Calculated properties

With r²SCAN, we obtain for monoclinic Bi1 Ir1 O4 [No. 14] a density of 10.20 g/cm³, an energy above competing phases of 28 meV/atom, a cohesive energy of 4.48 eV/atom and a states at Fermi level of 0.44 per eV per atom.
When TiSi2 (Cmcm) is measured, the density is 3.85 g/cm³ (C49, X-ray). With LDA, we obtain for C49-titanium disilicide a density of 4.24 g/cm³, an energy above competing phases of -104 meV/atom and a states at Fermi level of 0.25 per eV per atom.
Calculations on triclinic As16 Ba7 Mg1 S32 [No. 1] with HSEsol yield a density of 3.64 g/cm³ and an energy above competing phases of 68 meV/atom.
With r²SCAN, we obtain for tetragonal Bi3 In5 [No. 140] a density of 8.63 g/cm³, an energy above competing phases of 100 meV/atom, a cohesive energy of 2.32 eV/atom and a states at Fermi level of 0.49 per eV per atom.
Calculations on gamma-brass Au<sub>5</sub>Cd<sub>8</sub> with r²SCAN yield a density of 12.51 g/cm³, an energy above competing phases of 48 meV/atom, a cohesive energy of 2.14 eV/atom and a states at Fermi level of 0.14 per eV per atom.
With r²SCAN, we obtain for trigonal Hg1 Ni2 Se3 [No. 164] a density of 8.03 g/cm³, an energy above competing phases of -21 meV/atom, a cohesive energy of 3.23 eV/atom and a states at Fermi level of 0.20 per eV per atom.
Measurements on MoO3 (Pnma) find a density of 4.7 g/cm³ (298 K). With r2SCAN+U, we obtain for beta′-molybdic anhydride a density of 4.47 g/cm³ and an energy above competing phases of -37 meV/atom.
As measured, K3GeS3(OH)(H2O) (triclinic) has a density of 2.306 g/cm³ (203 K, calculated from X-ray cell). Calculations on triclinic K<sub>3</sub>Ge(OH)S<sub>3</sub>·H<sub>2</sub>O [No. 2] with r2SCAN+rVV10 yield a density of 2.38 g/cm³, an energy above competing phases of -23 meV/atom and a cohesive energy of 3.66 eV/atom.
Calculations on AgMgCl3 [R-3] with r2SCAN+rVV10 yield a density of 3.62 g/cm³, an energy above competing phases of 18 meV/atom and a cohesive energy of 3.37 eV/atom.
Calculations on WNi2 [Immm] with LDA yield a density of 14.24 g/cm³, an energy above competing phases of 18 meV/atom and a states at Fermi level of 0.60 per eV per atom.
Calculations on URu2Pt [P4/mmm] with r²SCAN yield a density of 16.35 g/cm³, an energy above competing phases of 22 meV/atom, a cohesive energy of 6.47 eV/atom and a states at Fermi level of 0.84 per eV per atom.
Calculations on cubic N6 W1 Zr3 [No. 206] with r²SCAN yield a density of 7.21 g/cm³ and a cohesive energy of 6.77 eV/atom.
When ScAl3 (Pm-3m) is measured, the density is 3.032 g/cm³ (X-ray density). With r2SCAN+rVV10, we obtain for D022-scandium trialuminide a density of 2.99 g/cm³, a cohesive energy of 4.24 eV/atom and a states at Fermi level of 0.469 per eV per atom.
In the lab, NiS (R3m) shows a density of 5.5 g/cm³ (rhombohedral) and a cohesive energy of 4.12 eV per atom (millerite). With r²SCAN, we obtain for rhombohedral nickel sulphide a density of 5.43 g/cm³, a cohesive energy of 4.26 eV/atom and a states at Fermi level of 0.377 per eV per atom.
Calculations on orthorhombic Au3 Hf1 [No. 59] with r²SCAN yield a density of 17.79 g/cm³, an energy above competing phases of -13 meV/atom and a states at Fermi level of 0.41 per eV per atom.
Calculations on tetragonal Ag1 Ba1 In1 Sn2 [No. 107] with r²SCAN yield a density of 6.91 g/cm³, an energy above competing phases of 7 meV/atom, a cohesive energy of 3.21 eV/atom and a states at Fermi level of 0.37 per eV per atom.
When TiTe2 (P-3m1) is measured, the density is 6.26 g/cm³ (CdI2 type, X-ray diffraction). With r2SCAN+D4, we obtain for CdI2-type titanium(IV) telluride a density of 6.06 g/cm³ and a states at Fermi level of 0.41 per eV per atom.
With r²SCAN, we obtain for RbNaO [P4/nmm] a density of 3.88 g/cm³, an energy above competing phases of -6 meV/atom and a cohesive energy of 2.77 eV/atom.
Calculations on rhombohedral Bi1 In7 P8 S8 Zn8 [No. 160] with B3LYP yield a density of 4.32 g/cm³ and an energy above competing phases of 93 meV/atom.
With r²SCAN, we obtain for monoclinic As1 Ge1 Pt1 [No. 10] a density of 10.16 g/cm³, an energy above competing phases of 53 meV/atom, a cohesive energy of 4.56 eV/atom and a states at Fermi level of 0.38 per eV per atom.
With r2SCAN+rVV10, we obtain for CaGeN2 [I-42d] a density of 4.50 g/cm³, an energy above competing phases of -142 meV/atom and a cohesive energy of 4.83 eV/atom.
With r2SCAN+U, we obtain for olivine-type CaCoGeO<sub>4</sub> a density of 4.33 g/cm³ and an energy above competing phases of -6 meV/atom.
Calculations on monoclinic C3 Ti5 V1 [No. 12] with r²SCAN yield a density of 4.72 g/cm³, an energy above competing phases of 55 meV/atom, a cohesive energy of 6.35 eV/atom and a states at Fermi level of 0.57 per eV per atom.
With r²SCAN, we obtain for K2NaFeO3 [C2/m] a density of 3.02 g/cm³, an energy above competing phases of 38 meV/atom and a cohesive energy of 3.91 eV/atom.
With r2SCAN+U, we obtain for monoclinic Cl1 Cu8 F31 Sr8 [No. 8] a density of 4.42 g/cm³.
With r2SCAN+U, we obtain for monoclinic Ca3 O32 P8 V4 Zn1 [No. 12] a density of 3.40 g/cm³ and an energy above competing phases of 17 meV/atom.
With r²SCAN, we obtain for hexagonal Ni5 Sc1 [No. 191] a density of 7.50 g/cm³, an energy above competing phases of 14 meV/atom, a cohesive energy of 4.81 eV/atom and a states at Fermi level of 0.71 per eV per atom.
Calculations on MgBeO2 [I-42d] with r²SCAN yield a density of 3.00 g/cm³, an energy above competing phases of 150 meV/atom and a cohesive energy of 5.62 eV/atom.
Calculations on tetragonal Al1 Ni6 W1 [No. 123] with r²SCAN yield a density of 10.35 g/cm³, an energy above competing phases of 24 meV/atom, a cohesive energy of 5.16 eV/atom and a states at Fermi level of 0.78 per eV per atom.
Calculations on monoclinic Ga1 La1 Te2 [No. 11] with r2SCAN+rVV10 yield a density of 6.56 g/cm³, an energy above competing phases of 23 meV/atom and a cohesive energy of 4.33 eV/atom.
Calculations on Co7Ge8NbTe8 [P1] with r²SCAN yield a density of 7.89 g/cm³, an energy above competing phases of 126 meV/atom and a cohesive energy of 3.77 eV/atom.
Calculations on orthorhombic As2 Ge1 K2 [No. 72] with r2SCAN+rVV10 yield a density of 3.31 g/cm³, an energy above competing phases of -25 meV/atom and a cohesive energy of 2.92 eV/atom.